With r2SCAN meta-GGA, we obtain for an O atom (bonded to 2 In and 2 Ga; 2.69 Å from the defect) at an O vacancy holding one H (charge -1; as H on metal; the missing O was bonded to 1 In, 1 Ga and 2 Zn; nearest metals Zn at 1.6 Å, Zn at 1.9 Å, Ga at 2.2 Å, In at 2.6 Å and Ga at 3.0 Å) in a-InGaZnO$_4$ (cooling rate 3 K/ps) (remark: not checked against measurements; a learned potential made the glass; metals trap two of the electrons, and in HSE06 such forms are almost never as stable as charge +1; without the cell's charged background, about 0.2 eV higher per unit of positive charge; with the core hole its sign may differ) an O 1s XPS binding energy shift (initial-state approximation) referenced to the mean of all O sites in the defect-free film of 0.07 eV and an O 1s binding energy shift without final-state effects, relative to the same atom in the absence of the defect of -0.24 eV.
With HSE06 hybrid DFT, we obtain for Al on Si's site next to interstitial Cu in α-quartz SiO2 in P3221 (charge -1, spin 1/2, about C2 symmetry, nucleus: O with 2 Si at 1.61 to 1.62 Å, 3.36 Å from the atom with the most spin, mean of 2 alike) (remark: this charge is never the stable one) a p contribution to the site's PAW-sphere spin magnetisation of 0.002 electrons.